DFT results

N_O in a-InGaZnO₄ (cooling rate 3 K/ps), site bonds in the undoped host: Ga–O 1.82 Å, Zn–O 1.91 Å, In–O 2.07 Å, E_F = E_VBM + E_g, atomic references ½N₂ and ½O₂ | HSE06 hybrid DFT (remark: a learned potential made the glass; not checked against measurements, and a related check on crystals missed; one site in one model) | formation energy in charge state +1: 5.30 eV | formation energy in charge state -1: 4.07 eV
β-tungsten monoboride in #63 | r²SCAN + Boltzmann transport (remark: this method missed its lab check) | EMFP at 295 K, ∥ a (ρλ product / phonon-limited resistivity): 5.47 nm | electron mean free path in the b direction at 295 K, as the ρλ product over the electron-phonon resistivity: 6.29 nm | λ_c at 295 K, electron mean free path from (ρλ)_c/ρ_ph,c: 5.10 nm | λ_e along a (current-weighted, T = 295 K): 5.95 nm | current-weighted electron MFP along b at 295 K: 6.97 nm | current-weighted average electronic mean free path in the c direction at 295 K: 6.05 nm
reaction Ru(cod)* + O* → Ru* + cyclo[CH(O)CH2CH2CHCHCH2CH2CH]* on Ru(0001), cod: 1,5-cyclooctadiene | r²SCAN+rVV10//rev-vdW-DF2 (remark: this method puts whole depositions too far uphill) | reaction energy with each species adsorbed separately: 0.84 eV
HF adsorbed on α-cristobalite SiO2(101) with 4.9 Si-H per nm², coverage 0.61 per nm², intact | r²SCAN+rVV10 (remark: not checked against measurements) | adsorption energy E_ads (negative = exothermic): -0.34 eV
(101̄0) surface of AlN with one NH₂ group bonded to each outermost aluminum and one hydrogen atom to each outermost nitrogen, band of the N-H stretch of weakly hydrogen-bonded NH bonded to three Al (2 modes per cell) at the reacting site before the step N-H* + SiMe3(NMe2) → N-SiMe3* + HNMe2, simulation cell of 0.9 nm² | DFT (PBEsol) | ⟨d⟩ of the stretching bonds: 1.044 Å
TiN(111) surface with a full O monolayer at bulk-continuation N sites, one in three O present as O-H, reaction O-H* + MoCl5 → O-MoCl4* + HCl at a full inhibitor layer of trimethoxy(propyl)silane (bound by Si(nPr)(OMe)3 + H* → SiC5H13O2* + CH4O; 1.8 per nm²), supercell area of 1.62 nm² | r²SCAN+rVV10 (remark: not checked against measurements) | reaction energy before product desorption, relative to the separated reactants: -1.19 eV | ΔE, separated reactants → separated products: -0.79 eV
Al(CH₂CHCH₂)(C₂H₅)₂(ads) → Al(CH₂CHCH₂)(C₂H₅)(ads) + C₂H₅(ads) on mixed-terminated (Al/Co) CoAl(110) | RPBE//rev-vdW-DF2 (remark: close to its periodic image, so may depend on the cell's size; the barrier may be far too high, as the path may not begin at the reactant's lowest pose; the path may not begin at the reactant's pose) | transition-state level on the energy profile, with the gas-phase reactant as zero: -0.49 eV
4H-SiC (P63mc) doped with bismuth to 1.3×10²¹ cm⁻³ (2.78% of the carbon sites), neutral impurity under periodic boundary conditions, hexagonal-layer site surrounded by 4 Si, site-symmetry group 3m, cell held at the undoped r2SCAN lattice, without spin-orbit coupling | LAK on r²SCAN geometries (remark: not checked against measurements; another form is close in energy, and other methods may prefer it; its carriers are neither clearly free nor bound; the valence band edge is ill-defined) | computed mean energy of the second-lowest majority-spin impurity band in the gap (above the valence band edge): 0.72 eV | computed bottom of the second-lowest majority-spin impurity band in the gap (above the valence band edge): 0.36 eV | computed top of the second-lowest majority-spin impurity band in the gap (above the valence band edge): 1.00 eV | filling of the second-lowest majority-spin impurity band in the gap: 100 % | share on Bi of the second-lowest majority-spin impurity band in the gap: 30 % | site-projected weight on the neighbors of Bi (second in-gap impurity band from the bottom, majority spin): 15 %